Calculated properties

r2SCAN molecular dynamics predicts that a recoiling N atom in Si2N2O (sinoite structure, axes c < b < a, bonded to 3 Si, 200-atom cell at 0 K, kicked along [0.34 0.45 -1], 51° from pointing at a bonded neighbour, on a line that passes 1.3 Å from the Si atom 1.1 Å ahead) has a peak kinetic energy of any non-PKA atom (11.9 eV recoil) of 0.6 eV, a peak kinetic energy of any non-PKA atom (14.3 eV recoil) of 0.8 eV, a peak kinetic energy of any non-PKA atom (15.7 eV recoil) of 0.8 eV and a peak kinetic energy of any non-PKA atom (17.2 eV recoil) of 0.7 eV.